Simulation summary

| Crystal | Space group | System | Theory | Result |
|---|---|---|---|---|
| Hf5CN4(001) slab | I4/mmm, no. 139 | thickness t = 11.3 Å | N12 | density of electronic states g(E) within roughly 0.2 eV on either side of the Fermi level 0.335 states/eV per atom |
| Co4Rh3(11-20) slab | R-3m, no. 166 | thickness t = 3.9 Å | r2SCAN+rVV10 | density of electronic states g(E) within roughly 0.2 eV on either side of the Fermi level 0.971 states/eV per atom; DOS spin polarization near EF -53.91 %; maximum atom-resolved spin moment 2.244 μ_B |
| TiAl8 | I4/mmm | (001) surface, 5.8 Å film | EAM (force field) | γ_surf 0.76 J m⁻² |
| IrBa6O2 | C2/m, no. 12 | Ca on the Ba site (next to 3 O), 1 in every 18 substituted | r2SCAN | lattice constant a 14.95 angstrom; lattice parameter b 4.391 angstrom; cell parameter along the c axis 12.16 angstrom; average distance from the impurity site to the 3 nearest atoms 2.259 angstrom; change in average atomic volume -2.374 % |